{"formula": "4H-silicon carbide", "sg": "P6_3mc, #186", "case": "Ti_Si–Ga_Si, 4H stacking, defect charge -1, Si site with 4×C at 1.89 to 1.90 Å plus Si site with 4×C at 1.88 to 1.89 Å", "xc": "r²SCAN", "remark": "such values missed their lab check", "initial-state ΔBE(C 1s) vs. defect-free crystal (single atom at r = 1.2 Å from defect center) [eV]": -1.01, "mean C 1s BE shift vs. defect-free bulk in the initial-state approximation (2 atoms 2.5 Å from the defect centre, lower-valued of 2 groups at this distance) [eV]": -0.83, "C 1s BE(defective) − BE(pristine), initial state only, 2-atom mean for the higher-valued of 2 kinds of site at 2.5 Å from the defect centre [eV]": -0.74, "initial-state ΔBE(Si 2p) vs. defect-free crystal (single atom at r = 2.7 Å from defect center) [eV]": -0.50, "initial-state ΔEB(C 1s), defective minus perfect crystal, for a single atom 3.4 Å from the defect centre (lower signed value of 2 site types there) [eV]": -0.77, "initial-state chemical shift of the carbon 1s binding energy, referenced to the perfect lattice, for the atom with the higher value of 2 distinct kinds lying 3.4 Å from the centre of the defect [eV]": -0.69}